Calculated properties

- amorphous InGaZnO$_4$, O atom (bonded to 1 In and 1 Ga; 3.37 Å from the defect) at interstitial H (charge -1; as H on metal; nearest metals Zn at 1.7 Å, Zn at 1.7 Å, Ga at 2.8 Å, Zn at 3.4 Å and Ga at 3.5 Å): HSE06 on r2SCAN geometries (remark: such values missed their lab check; a learned potential made the glass; usually not the lowest form at this charge; includes a lasting rearrangement of the glass) quadrupole coupling C_Q of ¹⁷O -5.98 MHz